Computed values

With r²SCAN, we obtain for ZnGa6PbAs8 in F-43m a shear modulus of 41 GPa and a Young's modulus of 102 GPa.

With r²SCAN, we obtain for TlGaO3 in P63/mmc a shear modulus of 61 GPa and a Young's modulus of 164 GPa.